Calculations on the reaction Si-O + H2 → Si-H + H-O of one molecule with one Si-O bond in amorphous Zn2SiO4 (at one 1.6 Å bond picked for a low transition state, with the attacked Si bonded to 4 O, and the leaving O to 1 Si and 1 Zn at an angle of 109° to the bond) with PBE0-D3(BJ) on r2SCAN+rVV10 geometries (remark: barely checked against measurements; a learned potential made the glass; probably about 0.2 eV too low, to judge by coupled cluster on molecules; the search is unsure in glasses with a metal; reducing the cations instead may be far more favourable; the highest of 2 saddles; includes the molecule's move from another atom, where it may react more easily; a higher saddle may lie on the way) yield an activation barrier ΔE‡ referenced to the molecule's most stable precursor state at the bond of 1.23 eV.
Calculations on an O atom (bonded to 1 In and 2 Ga; to 2 In and 2 Ga without the defect; 3.40 Å from the defect) at an O vacancy (charge +2; the missing O was bonded to 3 Ga; nearest metals Ga at 2.4 Å, Ga at 2.7 Å, Ga at 2.9 Å, Ga at 3.3 Å and Ga at 3.5 Å) in a-In–Ga–Zn–O with cation ratio In:Ga:Zn = 1:4:1 with DFT (r2SCAN) (remark: such values missed their lab check; a learned potential made the glass) yield a nuclear quadrupole coupling constant C_Q of ¹⁷O of 4.59 MHz and an EFG asymmetry parameter η of 0.54.
Calculations on the band of the wag of NH2 bonded to Si (the lower in wavenumber of 2 such; one mode per cell) at the reacting site after the step N-H* + MoO2Cl2 → N-MoO2Cl* + HCl on Si(100)-2×1 saturated with one NH2 and one H per dimer (NH2 groups aligned on one side of the row) (1.2 nm² cell) with DFT (PBEsol) (remark: not checked against measurements; the product may have lower forms; rough, from few k-points) yield an in-plane infrared intensity I_x + I_y per cell of 26 km/mol.
Calculations on a Hg dopant on a Ti site in tetragonal SrTiO3 (No. 140) (charge -1, spin 1/2, about C1 symmetry, nucleus: Ti with 6 O at 1.86 to 2.03 Å, 3.95 Å from the atom with the most spin) with PBEsol on HSE06 geometries (remark: this charge is never the stable one; some of the distortion may be the host's own) yield an isotropic part of the ⁴⁷Ti hyperfine tensor of -6.98 MHz, an A_dip(⁴⁷Ti) (A∥ = A_iso + 2A_dip) of -1.65 MHz, a nuclear quadrupole coupling constant C_Q of ⁴⁷Ti of -16.3 MHz and a spin-up minus spin-down electron count in the atom's Voronoi cell of 0.015 electrons.
With ωB97X-D3(BJ), we obtain for the transition state of the gas-phase protolysis ScCp2Cl + HCl → ScCpCl2 + CpH (singlet path) a Sc-C distance (breaking bond) of 2.52 Å, a MBO(Sc–C) for the breaking bond of 1.38, a H-Cl distance (breaking bond) of 1.53 Å, a MBO(H–Cl) for the breaking bond of 0.50, a distance between the Sc and Cl atoms of the bond being made of 2.58 Å and a Mayer bond order of the forming Sc-Cl bond of 0.55.
Calculations on a Cl atom (bonded to W; accepting 2 H bonds from O; one of 3 alike) of intact adsorbed WOCl4 on hydroxylated α-Al2O3(0001) termination with 15.3 μ-OH/nm² (coverage 0.73 per nm²) with r2SCAN on r2SCAN+rVV10 geometries (remark: a bond of the surface opens) yield a ground-state Bader charge of Cl of -0.53 e and a CLS_max − CLS_min for Cl 2p3/2 over like atoms (initial state) of 0.15 eV.
With hybrid DFT (HSE06), we obtain for Mo at an interstitial site in wurtzite GaN (No. 186) (in the lowest form on its migration path) (remark: a rival form or path lies close; the supercell may bias an open shell's anisotropy; not checked against measurements) a lowest principal value of the elastic dipole tensor for q = +2, E_F = E_VBM (positive = expansive) of 16.1 eV, a P_2 (principal elastic dipole components ordered P_1 ≤ P_2 ≤ P_3, positive = expansive), q = +2, E_F = E_VBM of 21.8 eV and a largest eigenvalue of the defect force-dipole tensor at charge +2, with the Fermi level at the valence band edge (positive when the defect expands the lattice) of 28.2 eV.
With r2SCAN+rVV10//rev-vdW-DF2, we obtain for the reaction Al(N(CH3)2)2(acac)* → Al(N(CH3)2)(acac)* + N(CH3)2* on Al/Ru-terminated RuAl(110) (acac: acetylacetonate) (remark: the same calculation in rev-vdW-DF2 missed its lab check; the slab's lower magnetic state isn't used) an energy barrier for the surface reaction from the adsorbed initial state of 1.00 eV and an apparent activation energy relative to the gas-phase reactant of -2.36 eV.
Calculations on the gas-phase dissociation LaH(tBu)2 → La(tBu)2 + H with PBE0-D3(BJ)//ωB97X-D3(BJ) (remark: not checked against measurements) yield an energy required to break the bond at T = 0 K of 2.79 eV.
Calculations on bond scission in SiH3N(CH3)2* to give N(CH3)2* and SiH3* on Si-terminated TaSi2(10-12) with a pre-existing Cl adlayer of 7.9 atoms per nm² (1.53 nm² cell) with r2SCAN+rVV10//rev-vdW-DF2 (remark: the same calculation in rev-vdW-DF2 missed its lab check on clean surfaces' barriers; the surface itself rearranges; the layer rearranges into a higher form than its reference, and a lower one may exist; an adsorbed state may be short-lived; it may split as it lands; the layer has a lower arrangement that the search missed; may include a further rebuilding of the surface) yield an energy barrier for the surface reaction from the adsorbed initial state of 0.69 eV.
Calculations on the reaction Ir(MeCp)(chd)* → Ir(cyclo[C(CH2)CHCHCHCH])(chd)* + H* on Ir(111) precovered with 5.6 CO per nm² (1.61 nm² cell, chd: 1,3-cyclohexadiene) with harmonic transition-state theory on optB88-vdW//rev-vdW-DF2 (remark: the same calculation in rev-vdW-DF2 missed its lab check on clean surfaces' barriers; any barrier to entering the layer is left out; may be too fast, as any rise to the separated fragments isn't counted) yield a log10 of the reactive sticking probability at 300 °C, assuming no blocking by the layer of -1.2.
Calculations on nitrogen substituting for oxygen near the interface of amorphous Al2O3 on amorphous InGaZn4O7 (0.0 Å into the amorphous Al2O3 from interface 1, at a site bonded to 2 Al + 2 Zn) with DFT (r2SCAN) (remark: one site in one model; the glass itself may hold the carrier; includes a wider rearrangement of the stack; not converged with the cell's size; the same calculation in HSE06 missed its lab check) yield an E(+2/+1) − E_V, with E_V of amorphous InGaZn4O7 of 0.69 eV.
Calculations on the band of the torsion of OH bonded to Si (one mode per cell) at the reacting site after the step Zn-O-H* + Hf(NMe2)4 → Zn-O-Hf(NMe2)3* + HNMe2 (earlier: ZnMe2 binds at O-H and loses Me as CH4, then H2O replaces the grafted group's Me with OH, releasing CH4) on α-cristobalite SiO2(101) with 4.9 single silanols per nm² (1.6 nm² cell) with r2SCAN+rVV10 (remark: such values missed their lab check in r2SCAN+rVV10; the product may have lower forms) yield a vibrational frequency in the harmonic approximation of 944 1/cm and a harmonic wavenumber after deuteration (H → D) of 681 1/cm.
With a mean-field microkinetic model on RPBE//rev-vdW-DF2 (worse than guessing on published processes), we obtain for thermal ALD of Ni on Ni(111) using sequential pulses of Ni(acac)2, O2 and NH3 (doses: 10 Pa for 2 s then 100 Pa for 10 s then 100 Pa for 10 s, with 5 s purges, acac: acetylacetonate) (remark: this model missed its lab check; the model has no sink for the precursor's carbon, so any that stays limits growth; saturation is unsure, as dense layers rebuild the surface; no growth of Ni, with solid NiO favoured; that may be false, as this functional puts deposition too far uphill) a net number of Ni atoms deposited per unit area per cycle at 100 °C of 0.00 atoms/nm² and a net number of Ni atoms deposited per unit area per cycle at 200 °C of 0.00 atoms/nm².
Calculations on the recoil ejection of HfF4 from the surface of monoclinic HfO2(001) fluorinated with 7.6 bridging F per nm², then with O replaced by 2 F at a density of 0.9 per nm² (kick along the outward normal to the group HfF4 as a whole with ligands that it shared with its neighbours, which has 3 Hf-O and 3 F-Hf bonds to the surface and whose Hf lies 1.70 Å below the highest atom, 1.06 nm² cell at 0 K) with RPBE on r2SCAN geometries (remark: not checked against measurements) yield a frozen-geometry removal energy E_rem of neutral HfF4 of 8.46 eV.
With r2SCAN on r2SCAN+rVV10 geometries, we obtain for an unsupported 12-cation-layer (011) slab cleaved from ferroelectric o-Hf0.5Zr0.5O2 (Pca21) (polar axis c, Hf and Zr in alternate planes, with 1 × (OH⁻ added on the positive face and H⁺ added on the negative face) per 37 Å² cell) (remark: not checked against measurements; the bare film is only metastable) an E_ads per charge pair put on the faces of the bare film by taking up H2O (negative if favourable) of -3.881 eV.
Calculations on a Ga atom (bonded to 2 O at 1.78 to 2.04 Å and 2 N at 1.91 to 1.92 Å; 2.0 Å from the defect's centre; 0.7 Å into the GaN from the interface at the Ga face (0001) of GaN) at an N vacancy (charge 0; spin moment 1 μB; 1.3 Å into the GaN from the interface at the Ga face (0001) of GaN) in a stack of SiO2 on the polar faces of GaN with PBEsol ΔSCF on HSE06 geometries (remark: atoms' shifts narrowly missed their lab check; one small model of the interface; the mean of any spin-split line; atoms move off their sites) yield a Ga 2p chemical shift relative to the same atom in the absence of the defect of 0.33 eV.
Calculations on a slab model of the monoclinic HfO2 (001) surface (P21/c, free-standing, 6 cation layers) (2×1 cell, bare, doped with 2 Dy for Hf and 1 O vacancy per 53 Å² cell, dopants in the outermost cation layer) with r2SCAN on r2SCAN+rVV10 geometries (remark: not checked against measurements) yield an E_sol(Dy) per Dy, bixbyite Dy2O3 absorbed, monoclinic HfO2 expelled of -0.192 eV per Dy and a Δ(E_vac,near − E_vac,far) on doping (faces near to and far from the dopants) of -0.65 eV.
Calculations on a Zn atom (bonded to 4 O; 3.86 Å from the defect) at an O vacancy (charge 0; the missing O was bonded to 4 In; nearest metals In at 1.4 Å, In at 2.0 Å, In at 2.4 Å, In at 2.8 Å and Zn at 3.7 Å) in amorphous indium zinc oxide with an atomic In:Zn ratio of 2:1 with HSE06 on r2SCAN geometries (remark: such values missed their lab check; a learned potential made the glass) yield a C_Q(⁶⁷Zn) of 18.7 MHz.
With HSE06 on r2SCAN geometries, we obtain for α-Ga2O3 (R-3c) doped with Zr on 6.25% of the Ga sites (2.6×10²¹ cm⁻³) (periodic array of neutral dopants, at the undoped r2SCAN lattice, no spin-orbit coupling) (remark: not checked against measurements) an impurity scattering potential for electrons (rms matrix element times cell volume) at q = 0.86 Å⁻¹ and 1.91 eV from the conduction band edge of 20 eV Å³.
With ωB97M-V/SMD//B3LYP-D4, we obtain for the first transition state in the aqueous cleavage of the Si-C bond of SiF3-CH=CH2 (a cluster model of a low-k film, as made or after a plasma) by water (3 further explicit waters, in pure water, associative path; at this point: Si-O forms) a Wiberg bond index of the Si–C bond to the leaving group of 0.81, a central Si atomic charge (IAO) of 1.95 e, a q_IAO(leaving C) of -0.63 e and a Wiberg index for the partially formed Si-O bond of 0.21.
Calculations on the gas-phase protolysis SiCl(CH3)2(N(CH3)2) + HCl → SiCl2(CH3)(N(CH3)2) + CH4 with transition-state theory with Eckart tunneling on r2SCAN-D4//ωB97X-D3(BJ) (remark: the same calculation in ωB97M-V missed its lab check on rates) yield a log10 of the high-pressure-limit rate constant (cm³ molecule⁻¹ s⁻¹) at 100 °C of -33.3, a log10 of the high-pressure-limit rate constant (cm³ molecule⁻¹ s⁻¹) at 200 °C of -29.1, a log10 of the high-pressure-limit rate constant (cm³ molecule⁻¹ s⁻¹) at 300 °C of -26.3 and a log10 of the high-pressure-limit rate constant (cm³ molecule⁻¹ s⁻¹) at 400 °C of -24.4.
Calculations on gaseous AlI2 (name: aluminium diiodide) with binary-encounter-Bethe (BEB) theory on Hartree-Fock orbitals with an ωB97M-V threshold (remark: this method missed its lab check) yield a maximum total electron-impact ionization cross section of 13.9 Å².
Calculations on the transition state in the aqueous oxidation of the Ge-H bond of GeH2(SiH3)-H (a cluster model of SiGe) by H2O2 with HCl (3 further explicit waters, etchant at 1 mol/L, its parts already together, one-step oxidation; at this point: Ge-O forms, H-O forms, Ge-H breaks and O-O breaks) with B3LYP-D4/C-PCM yield a r(Ge–H_leaving) of 1.624 Å, a magnitude of the imaginary wavenumber of 804 1/cm, an internuclear distance of the nascent Ge–O bond of 3.027 Å and an angle between the forming bond and the leaving-group bond of 8 degrees.